Calculated properties

bare TiN(100), reaction [C6H6N]* + Ru(tmm)(CO)3 → [C6H6N]Ru(tmm)(CO)2* + CO (Ru(tmm)(CO)3 = tricarbonyl(trimethylenemethane)ruthenium) at a full inhibitor layer of aniline (bound by aniline → C6H6N* + ½ H2; 4.5 per nm²), less one molecule per cell,, 1.78 nm² cell by r2SCAN+rVV10 (remark: an unconfirmed saddle) => reacting Ru-N distance at the transition state 2.87 Å, reacting Ru-C distance at the transition state 2.75 Å
amorphous Ta2O5 with 4.7×10¹⁴ OH/cm², reaction [C4H12NSi]* + Ru(tmm)(CO)3 → [C4H12NSi]Ru(tmm)(CO)2* + CO (Ru(tmm)(CO)3 = tricarbonyl(trimethylenemethane)ruthenium) at a full inhibitor layer of bis(dimethylamino)dimethylsilane (bound by SiMe2(NMe2)2 + H* → SiC4H12N* + C2H7N; 3.1 per nm²), 1.27 nm² cell by r2SCAN+rVV10 (remark: an unconfirmed saddle; one patch of a glass that a learned potential made; the slab has a lower form) => reacting Ru-N distance at the transition state 2.93 Å, reacting Ru-C distance at the transition state 2.77 Å
Ru (0001), bare, reaction Ru(EtCp)(NC4H4) → Ru(EtCp)* + NC4H4* (Ru(EtCp)(NC4H4) = (ethylcyclopentadienyl)(pyrrolyl)ruthenium) at a full inhibitor layer of acetylacetone (enol) (bound by Hacac → C5H7O2* + ½ H2; 2.5 per nm²), less one molecule per cell,, 1.57 nm² cell by r2SCAN+rVV10 (remark: the inhibitors move aside, over an unknown barrier) => reacting Ru-N distance at the transition state 3.11 Å, reacting Ru-C distance at the transition state (shortest of 5) 2.92 Å, reacting Ru-C distance at the transition state (longest of 5) 4.38 Å, reacting Ru-Ru distance at the transition state 2.76 Å
methylated amorphous SiO2 as a model for SiOCH, with 2.8 Si–CH3 nm⁻² and 1.4 OH nm⁻², reaction [C4H12NSi]* + Ru(chd)(CO)3 → [C4H12NSi]Ru(chd)(CO)2* + CO (Ru(chd)(CO)3 = tricarbonyl(1,3-cyclohexadiene)ruthenium) at a full inhibitor layer of bis(dimethylamino)dimethylsilane (bound by SiMe2(NMe2)2 + H* → SiC4H12N* + C2H7N; 0.7 per nm²), 1.45 nm² cell by r2SCAN+rVV10 (remark: an unconfirmed saddle; one patch of a glass that a learned potential made; the slab may have a lower form) => reacting Ru-N distance at the transition state 3.11 Å, reacting Ru-C distance at the transition state 2.88 Å
amorphous TiO2 with 4.1×10¹⁴ OH/cm², reaction [C5H6N]* + Ru(tmm)(CO)3 → [C5H6N]Ru(tmm)(CO)2* + CO (Ru(tmm)(CO)3 = tricarbonyl(trimethylenemethane)ruthenium) at a full inhibitor layer of pyridine (bound by pyridine + H* → C5H6N*; 1.4 per nm²), less one molecule per cell,, 1.46 nm² cell by r2SCAN+rVV10 (remark: an unconfirmed saddle; one patch of a glass that a learned potential made) => reacting Ru-N distance at the transition state 3.36 Å, reacting Ru-C distance at the transition state 3.35 Å